When MgAg2SnSe4 (space group I-42m) (+1% biaxial strain in the (100) plane, other dimensions held) is calculated with hybrid DFT (HSE06), the calculated E$_g$ (direct) is 1.029 eV, the strain energy per atom is 1.661 meV/atom and the average in-plane stress (tensile positive) is 0.943 GPa.